With HSE06 on r2SCAN+rVV10 geometries, we obtain for La-substituted Pbca Hf0.5Zr0.5O2 (antipolar orthorhombic), La/(all cations) = 6.25%, compensating O vacancy site fraction = 1.56% (clamped to the polar phase's (001) plane at 0% biaxial strain, in its own lowest orientation, one quasi-random Hf15Zr15La2O63 cell) (remark: not checked against measurements) a highest filled level relative to the polar Pca21 film's (aligned at the anions) of -0.05 eV and a lowest empty level relative to the polar Pca21 film's (aligned at the anions) of 0.08 eV.
Calculations on the reaction Ru(chd)(CO)3 → Ru(chd)(CO)2* + CO* (Ru(chd)(CO)3 = tricarbonyl(1,3-cyclohexadiene)ruthenium) on bare Pt(111) surface (1.07 nm² cell) with r2SCAN+rVV10 (remark: its electronic state is in doubt) yield a Bader charge of the reacting Pt atom at the transition state of 0.07 e, a Bader charge of the reacting Ru atom at the transition state of 0.73 e and a Bader charge of the reacting C atom at the transition state of 0.95 e.
With LAK on r2SCAN geometries, we obtain for a Ga atom (bonded to 4 O; 3.42 Å from the defect) at an O vacancy (charge 0; the missing O was bonded to 3 In and 1 Ga; nearest metals Ga at 1.4 Å, In at 1.9 Å, In at 2.2 Å, In at 2.6 Å and Ga at 3.4 Å) in amorphous form of InGaZnO4 (remark: such values missed their lab check; a learned potential made the glass) a quadrupole coupling C_Q of ⁷¹Ga of 16.6 MHz.
Calculations on an O atom (bonded to 2 In and 2 Ga; to 1 In and 2 Ga without the defect; 2.63 Å from the defect) at interstitial H (charge -1; as H on metal; nearest metals Ga at 1.5 Å, Ga at 3.0 Å, In at 3.0 Å, Ga at 3.1 Å and Ga at 3.2 Å) in amorphous indium gallium oxide with an atomic In:Ga ratio of 3:1 with r2SCAN (remark: such values missed their lab check; a learned potential made the glass; usually not the lowest form at this charge) yield a quadrupole coupling C_Q of ¹⁷O of -3.46 MHz and a field-gradient asymmetry η of 0.44.
With ωB97M-V//ωB97X-D3(BJ), we obtain for gaseous CF3CHCH (remark: not checked against measurements) an adiabatic electron affinity of 1.67 eV.
With DD-r2SCAN, we obtain for Ge on Zr's site in monoclinic ZrO2 in P21/c (net spin 1 μB at charge -1 and 0 μB at charge -2) (remark: one charge is never the lowest (negative U); such barriers missed their lab check, and real ones can be far lower) a classical capture barrier from the configuration-coordinate curves (electron capture at charge -1) of 0.20 eV and a Marcus capture barrier (electron capture at charge -1) of 0.15 eV.
Calculations on the reaction RuCl2(CO)3(g) + 3 N2O(g) → Ru(s) + 3 CO2(g) + Cl2(g) + 3 N2(g) with rev-vdW-DF2 (remark: this method missed its lab check, putting depositions too far uphill) yield an electronic reaction energy of -6.46 eV, a reaction free energy with each gas at 1 bar (200 °C) of -8.32 eV, a reaction free energy with each gas at 1 bar (300 °C) of -8.68 eV and a reaction free energy with each gas at 1 bar (400 °C) of -9.04 eV.
Calculations on the reaction Si-O + H2O → Si-OH + H-O of one molecule with one Si-O bond in a-SiOCN (11 at.% H, Si40O40N18C10H14 supercell) (at one 1.68 Å bond picked for a low transition state, with the attacked Si bonded to 2 O and 2 C, and the leaving O to 2 Si at an angle of 133° to the bond) with r2SCAN+rVV10 (remark: barely checked against measurements; the glass is a bond-switching model; probably about 0.2 eV too low, to judge by coupled cluster on molecules; the attacked bond doesn't fully break) yield a transition-state energy (relative to the free gas and the empty glass) of 0.36 eV and an activation barrier (from the molecule's lowest state beside the bond) of 0.66 eV.
With r2SCAN, we obtain for a Si vacancy with added 2 H near the interface of SiO2 on the polar faces of 4H-SiC (3.2 Å into the 4H-SiC from interface 1, the Si face, (0001), of 4H-SiC against SiO2) (remark: one site in one model; the same calculation in HSE06 missed its lab check) a transition level above valence band of 4H-SiC (-1/-2) of 1.68 eV.
With transition-state theory with Eckart tunneling on PW6B95-D3(BJ)//ωB97X-D3(BJ), we obtain for the gas-phase reaction between BCl3 and CH3 yielding BCl2 and CH3Cl by abstraction a log10 of the rate constant in cm³ molecule⁻¹ s⁻¹ (100 °C, high-pressure limit) of -31.4, a log10 of the rate constant in cm³ molecule⁻¹ s⁻¹ (200 °C, high-pressure limit) of -27.4, a log10 of the rate constant in cm³ molecule⁻¹ s⁻¹ (300 °C, high-pressure limit) of -24.8 and a log10 of the rate constant in cm³ molecule⁻¹ s⁻¹ (400 °C, high-pressure limit) of -23.0.
Calculations on Ba,Ta-codoped polar orthorhombic ZrO2 (Pca2₁) with 3.12% Ba and 6.25% Ta on the cation sites (stress-free, one quasi-random Zr29Ta2BaO64 cell) with r2SCAN+rVV10 (remark: not checked against measurements) yield a Hill bulk modulus of 196 GPa and a Hill shear modulus of 102 GPa.
Calculations on HfCl4 adsorbed on a full inhibitor layer of butanal (bound by butanal → C4H7O* + H*; 3.8 per nm²) on clean C54-TiSi2(001) surface (1.57 nm² cell, gas at 10 Pa) with transition-state theory on optB88-vdW//r2SCAN+rVV10 (remark: not checked against measurements; the inhibitors move aside, over an unknown barrier; the slab has a lower form; with estimated vibrations) yield a log10 of the equilibrium fractional coverage by the intact molecule, ignoring reactions (250 °C) of -0.1.
Calculations on a freestanding (101)-oriented tetragonal HfO2 (P42/nmc) thin film with a thickness of 6 cation layers (indexed on a 3.6 × 3.6 × 5.2 Å cell, bare, doped with 1 Mg for Hf and 1 O vacancy per 45 Å² cell, dopants in the second cation layer) with r2SCAN+rVV10 (remark: not checked against measurements; the doped film is only metastable) yield a solution energy (taking up rock-salt MgO and giving off monoclinic HfO2) of 0.542 eV per Mg and a change on doping in the vacuum-level step (face near the dopants minus far face) of -0.69 eV.
Calculations on MoCl5 adsorbed on chlorinated m-HfO2(-111) (2.3 terminal Cl/nm², 6.9 bridging Cl/nm²) (1.31 nm² cell, gas at 10 Pa) with transition-state theory on rev-vdW-DF2//r2SCAN+rVV10 (remark: not checked against measurements; includes the strain of a crowded layer) yield a log10 of the equilibrium fractional coverage by the intact molecule, ignoring reactions (250 °C) of -9.5.
Calculations on Si–Si bond oxidation by H2O2 in the presence of HCl in water (Si(SiH3)(OH)2-SiH3 cluster model of Si) (3 further explicit waters, etchant at 1 mol/L, its parts already together, multistep oxidation) with LC-ωPBE-D3(BJ)/SMD//B3LYP-D4 (remark: this method missed its lab check; the change with temperature is unreliable) yield a log10 of the Eyring rate per bond in s⁻¹ (80 °C, 1 mol/L of preassociated etchant) of -4.5.
With r2SCAN+rVV10, we obtain for a free-standing (100)-cut slab of CaF₂-type CeO2 (Fm-3m) containing 6 cation planes (with 3 H2O taken up on each face per 29 Å² cell) (remark: not checked against measurements; some molecules are loosely bound and turn easily; sensitive to the arrangement of H) an effective coordination number in cation layer 1 (counted from the face with the higher vacuum level) of 8.0, an effective coordination number in cation layer 2 (counted from the face with the higher vacuum level) of 7.9, an effective coordination number in cation layer 3 (counted from the face with the higher vacuum level) of 8.0, an effective coordination number in cation layer 4 (counted from the face with the higher vacuum level) of 8.0, an effective coordination number in cation layer 5 (counted from the face with the higher vacuum level) of 7.9 and an effective coordination number in cation layer 6 (counted from the face with the higher vacuum level) of 8.0.